Simulation summary

Task: estimate the r²SCAN result for ordered Ge0.5Sn0.5Se0.125S0.125Te0.75 (I4mm) (remark: doubtful: the cell and its end members may not have kept one structure).
Answer: energy of mixing from Ge2Sn2STe3 and Ge2Sn2SeTe3 in the P4mm structure 0.429 meV/atom